{"formula": "subsurface interstitial Cl under the Si/Ti-terminated Ti5Si3(0001) surface", "case": "2.1 Cl atoms/nm², most stable site 2.15 to 4.3 Å deep", "xc": "BEEF-vdW on rescaled rev-vdW-DF2 geometries", "remark": "the same calculation in rev-vdW-DF2 missed its lab check on pure metals", "absorption energy (Cl taken from gaseous HCl minus ½ H2, negative if exothermic) [eV]": -0.45, "energy relative to Cl on the surface [eV]": 2.16}
{"formula": "Ni/Si-terminated NiSi(010) with N in a subsurface interstitial position", "case": "with b < a < c, N loading of 1.7 atoms/nm², energetically preferred site down to 2.15 Å beneath the surface", "xc": "rev-vdW-DF2", "remark": "this method missed its lab check on pure metals; a host atom moved far off its site; metastable, as a structure with a displaced host atom lies lower", "absorption energy (N taken from gaseous NH3 minus 3/2 H2, negative if exothermic) [eV]": 1.94, "energy relative to N on the surface [eV]": 2.16}
{"formula": "Al/Rh-terminated RhAl(110) with O in a subsurface interstitial position", "case": "O: 1.3 at./nm², strongest-binding site 2.15–4.3 Å deep", "xc": "r2SCAN+rVV10 on rescaled rev-vdW-DF2 geometries", "remark": "the same calculation in rev-vdW-DF2 missed its lab check on pure metals", "absorption energy (O taken from gaseous H2O minus H2, negative if exothermic) [eV]": 3.05, "energy relative to O on the surface [eV]": 3.73}
{"formula": "subsurface H interstitial in Mo(100)", "case": "1.3 H atoms/nm², lowest-energy site within 2.15 Å below the surface", "xc": "rev-vdW-DF2", "remark": "this method missed its lab check on pure metals", "absorption energy (H taken from gaseous ½ H2, negative if exothermic) [eV]": 0.49, "energy relative to H on the surface [eV]": 1.22}
{"formula": "Co/Si-terminated CoSi₂(110) with O in a subsurface interstitial position", "case": "1.2 O atoms/nm², lowest-energy site within 2.15 Å below the surface", "xc": "r2SCAN+rVV10 on rescaled rev-vdW-DF2 geometries", "remark": "the same calculation in rev-vdW-DF2 missed its lab check on pure metals", "absorption energy (O taken from gaseous H2O minus H2, negative if exothermic) [eV]": 1.41, "energy relative to O on the surface [eV]": 2.72}
{"formula": "ε-TaN(101̄1), N termination, with H in a subsurface interstitial site", "case": "1.2 H atoms/nm², lowest-energy site within 2.15 Å below the surface", "xc": "RPBE on rescaled rev-vdW-DF2 geometries", "remark": "the same calculation in rev-vdW-DF2 missed its lab check on pure metals", "absorption energy (H taken from gaseous ½ H2, negative if exothermic) [eV]": 0.56, "energy relative to H on the surface [eV]": 1.36}
{"formula": "subsurface interstitial P under the W(100) surface", "case": "1.2 P atoms/nm², most stable site 2.15 to 4.3 Å deep", "xc": "rev-vdW-DF2", "remark": "this method missed its lab check on pure metals; metastable, as a structure with a displaced host atom lies over 1 eV lower", "absorption energy (P taken from gaseous PH3 minus 3/2 H2, negative if exothermic) [eV]": 4.69, "energy relative to P on the surface [eV]": 8.16}
{"formula": "Si/Ti-terminated C54-TiSi₂(131) slab with F in a subsurface interstitial position", "case": "axes chosen so that a < b < c, 1.4 fluorine atoms per square nanometre, most stable site 2.15 to 4.3 Å down", "xc": "BEEF-vdW on rescaled rev-vdW-DF2 geometries", "remark": "the same calculation in rev-vdW-DF2 missed its lab check on pure metals; metastable, as a structure with a displaced host atom lies lower", "absorption energy (F taken from gaseous HF minus ½ H2, negative if exothermic) [eV]": 2.17, "energy relative to F on the surface [eV]": 4.20}
{"formula": "subsurface interstitial Cl under the Si-terminated hexagonal MoSi2(10-11) surface", "case": "1.4 Cl atoms/nm², most stable site 2.15 to 4.3 Å deep", "xc": "RPBE on rescaled rev-vdW-DF2 geometries", "remark": "the same calculation in rev-vdW-DF2 missed its lab check on pure metals; metastable, as a structure with a displaced host atom lies over 1 eV lower", "absorption energy (Cl taken from gaseous HCl minus ½ H2, negative if exothermic) [eV]": 8.23, "energy relative to Cl on the surface [eV]": 9.05}
{"formula": "subsurface interstitial O in stepped Rh(211)", "case": "1.4 O atoms/nm², lowest-energy site within 2.15 Å below the surface", "xc": "BEEF-vdW on rescaled rev-vdW-DF2 geometries", "remark": "the same calculation in rev-vdW-DF2 missed its lab check on pure metals", "absorption energy (O taken from gaseous H2O minus H2, negative if exothermic) [eV]": 2.40, "energy relative to O on the surface [eV]": 2.25}
{"formula": "carbon interstitial in the subsurface region of ZrSi₂(021) (Si-terminated)", "case": "axis convention c < a < b, Γ_C = 1.6 nm⁻², preferred site between 2.58 and 5.16 Å deep", "xc": "BEEF-vdW on rescaled rev-vdW-DF2 geometries", "remark": "the same calculation in rev-vdW-DF2 missed its lab check on pure metals", "absorption energy (C taken from gaseous CH4 minus 2 H2, negative if exothermic) [eV]": 3.67, "energy relative to C on the surface [eV]": 2.14}
{"formula": "subsurface interstitial H under the Al/Ru-terminated RuAl(110) surface", "case": "1.3 H atoms/nm², most stable site 2.15 to 4.3 Å deep", "xc": "r2SCAN+rVV10 on rescaled rev-vdW-DF2 geometries", "remark": "the same calculation in rev-vdW-DF2 missed its lab check on pure metals; the slab may have a lower magnetic state", "absorption energy (H taken from gaseous ½ H2, negative if exothermic) [eV]": 0.32, "energy relative to H on the surface [eV]": 1.12}